Calculated properties

Within r²SCAN, H interstitial transport along the (011) twin in C54-structured TiSi2 (cell setting with a < b < c) (remark: not checked against measurements) is found to have a segregation energy from the same defect in bulk TiSi2 (negative if bound) of -0.45 eV. diffusion of the interstitial N along the coincidence interface of C54 TiSi2(001) with Si-terminated 3C-SiC(111) (coincidence cell of 3:7 surface cells, in-plane misorientation 10.7°, SiC slab strained by 1.6% and 1%, a axis shortest and c axis longest) was studied in GGA-PBEsol (remark: the same calculation in r2SCAN missed its lab check; an idealized interface), where its segregation energy from the same defect in bulk TiSi2 (negative if bound) equals -2.32 eV.